First-principles data

[r²SCAN] NiCrF5 (nickel chromium fluoride) (C2/c): volume = 12.1 Å³ per atom
[B1WC] Y2In2SeS5 (Cm): calculated band gap = 1.54 eV
[AM05] MoFeIr2 intermetallic (Pmmm) (remark: not the ground state): magnetic moment = 0.58 μB per atom
[HSE] CaRh3Ge2 (calcium rhodium germanide) (P6/mmm) (remark: doubtful: differences from other cells or methods may come from unequal k-meshes, smearings or other settings): density of states within about 0.2 eV of the Fermi level = 0.309 states/eV per atom
[GGA-PBEsol] CaCoNiGa2 intermetallic (P42/mmc): bulk modulus = 93 GPa
[r²SCAN] Mg3CrO6 (magnesium chromium oxide) (R3): median energy of the optical transitions = 2.238 eV
[GGA-PBEsol] K4ThSe4 (potassium thorium selenide) (C2/m) (remark: without LO-TO splitting): highest zone-center phonon = 169 cm⁻¹
[vdW-DF2] CH5NO2 (Pc), under 1 GPa: calculated smallest direct gap = 4.396 eV
[r²SCAN] NbZrW2C4 (niobium zirconium tungsten carbide) (Imma), Imma ordering, 62% unlike pairs: volume = 11.1 Å³ per atom
[GGA-PBEsol] Fe3Ir intermetallic (P4/mmm), biaxial ε∥ = +1.2%, (001) plane: density of states within about 0.2 eV of the Fermi level = 0.757 states/eV per atom, mean Fermi velocity = 3.173 10⁵ m/s, spin polarisation near the Fermi level = -5.95 %, largest spin moment on one atom = 2.700 μB, energy relative to the unstrained cell = 2.781 meV/atom, mean in-plane stress, positive in tension = 3.208 GPa
[mBEEF] LiScPdGe (P4/nmm) (remark: doubtful): density of states within about 0.4 eV of the Fermi level = 0.409 states/eV per atom
[SevenNet-l3i5 (machine-learned potential)] Pd2B (palladium boride) (Pnnm), biaxial ε∥ = +0.75%, (001) plane: energy relative to the unstrained cell = 0.771 meV/atom, mean in-plane stress, positive in tension = 1.266 GPa
[HSE] Mg12Zn2In3Ga (P-6), +3% biaxial strain in the (10-10) plane: density of states within about 0.4 eV of the Fermi level = 0.352 states/eV per atom, energy relative to the unstrained cell = 9.346 meV/atom, mean in-plane stress, positive in tension = 2.099 GPa
[rev-vdW-DF2] AsS2 (C2/m): volume = 20.6 Å³ per atom
[HSE] BaLa4Y4 intermetallic (I4/mmm): calculated band gap = 0.00 eV
[rSCAN] Ge5Te6 (R-3m) (remark: doubtful: it includes the strain energy of another functional's geometry): formation energy = -0.01 eV per atom
[vdW-DF3-opt2] Cu2BiInSe4 (I-42m): volume = 26.2 Å³ per atom
[PET-OMat-S (machine-learned potential)] TiWAl10 intermetallic (P312) (remark: without LO-TO splitting): highest zone-center phonon = 373 cm⁻¹
[MS1] Sr2HfBiO6 (P21/c): density of states within about 0.4 eV of the Fermi level = 0.209 states/eV per atom
[GW (G0W0@r²SCAN)] LaAgOSe (P4/nmm): calculated smallest direct gap = 2.328 eV
[HSE] K2Mg2SbBi (I-4m2): calculated band gap = 1.40 eV
[PET-OMAD-S (machine-learned potential)] Ta5Hf3 intermetallic (P4/mmm): elastic constant C44 = 32.35 GPa, Poisson's ratio (Hill average) = 0.415, longitudinal speed of sound in a polycrystal = 3.165 km/s, transverse speed of sound in a polycrystal = 1.208 km/s, elastic Debye temperature = 152.9 K
[SevenNet-0 (machine-learned potential)] Re2Co3Zn intermetallic (P-3m1) (remark: doubtful: this method may have relaxed the cell to another structure than the given one): elastic constant C11 = 271.3 GPa, elastic constant C12 = 232.5 GPa, elastic constant C13 = 138.1 GPa, elastic constant C33 = 254.3 GPa, elastic constant C44 = 21.41 GPa
[LDA] CrPt4Ni3 intermetallic (I4/mmm) (remark: without LO-TO splitting): highest zone-center phonon = 282 cm⁻¹
[LDA] Hf3SSe2Te3 (P3m1), biaxial ε∥ = +0.8%, (0001) plane: density of states within about 0.2 eV of the Fermi level = 0.230 states/eV per atom
[r²SCAN] Zr6FeHg5 (Immm): density of states within about 0.4 eV of the Fermi level = 0.718 states/eV per atom
[PET-MAD-S 1.6 (machine-learned potential)] Cd2Hg2ZnSe5 (cadmium mercury zinc selenide) (I-4m2): volume = 27.9 Å³ per atom
[TASK] C4H5BrIN3 (P-1) (remark: doubtful): hole mass (harmonic mean over directions) = 7.216 m_e
[mBEEF] Mg6MnAs2 (magnesium manganese arsenide) (P-62c) (remark: not the ground state; doubtful: it includes the strain energy of another functional's geometry): energy relative to the P-62m order with 50% unlike pairs = 41.10 meV/atom
[MACE-MPA-0 (machine-learned potential)] BePb4S5 (R-3m): formation energy = -0.39 eV per atom
[r²SCAN] Ba4Mg3Cd (P4/mmm): density of states within about 0.2 eV of the Fermi level = 0.791 states/eV per atom, shear modulus (Hill average) = 10.42 GPa, Young's modulus (Hill average) = 26.16 GPa, elastic constant C11 = 24.48 GPa, elastic constant C12 = 14.11 GPa, elastic constant C13 = 14.88 GPa
[SCAN] Hg6TeS3Se2, two-dimensional (2D) nanosheet, ε_biax = +2.4% in plane (remark: doubtful): ionization energy = 5.61 eV